r2SCAN predicts that rhombohedral Y2Cu2Zn15 intermetallic [R-3m, no. 166] has a cell volume per atom of 15.2 Å^3/atom.
r2SCAN predicts that monoclinic rubidium rhodium uranium sulfide Rb2Rh2US6 [C2/m, no. 12] has a cell volume per atom of 24.3 Å^3/atom.
r2SCAN predicts that orthorhombic Mg5Pt2Bi2 intermetallic [Cmce, no. 64] has a cell volume per atom of 21.8 Å^3/atom.
r2SCAN predicts that monoclinic strontium yttrium silver sulfide Sr2YAgS4 [P2/m, no. 10] has a cell volume per atom of 24.4 Å^3/atom.
r2SCAN gives orthorhombic Zr3Pd4Ge2Si2 [Immm, no. 71] a cell volume per atom of 16.5 Å^3/atom.
r²SCAN+rVV10 gives orthorhombic strontium zinc bismuth phosphide Sr2ZnBiP [Cmc2_1, no. 36] a cell volume per atom of 28.7 Å^3/atom.
r2SCAN gives MgTi4Se8 [R-3m] a cell volume per atom of 22.4 Å^3/atom.
r2SCAN predicts that hexagonal Zr3NiRhIrAl3 [P-6, no. 174] has a cell volume per atom of 16.8 Å^3/atom.